{"formula": "RuNiP", "sg": "P-62m", "xc": "PBEsol", "ρ [g/cm³]": 9.181, "mean nearest-neighbor separation [Å]": 2.241, "a-axis lattice constant [Å]": 5.728, "lattice parameter c [Å]": 3.643, "⟨dNN⟩ (Ru site, 11-fold coordination) [Å]": 2.605}
{"formula": "Cd4PbSe5", "sg": "Imm2, #44", "xc": "DD-r²SCANH", "calculated band gap Eg [eV]": 2.17}
{"formula": "SnHgAg2S4", "sg": "I-42m, #121", "case": "+1% uniaxial strain along [001], other dimensions held", "xc": "MACE-MPA-0 (machine-learned potential)", "remark": "without LO-TO splitting", "highest-frequency Γ mode without LO–TO splitting [1/cm]": 295}
{"formula": "Ga5SbAs4", "sg": "I-4m2, #119", "xc": "PBEsol", "bulk elastic modulus [GPa]": 65}